Calculated properties

Q: What does r2SCAN give for Hg3ZnTe4 (Pc)?
A: The mean interatomic distance between zinc and its 4 nearest neighbouring atoms is 2.678 Å.